DFT results

## NiPt4Co5 (space group P3m1)
MACE-MPA-0 (machine-learned potential) results
cell volume per atom: 13 Å³/atom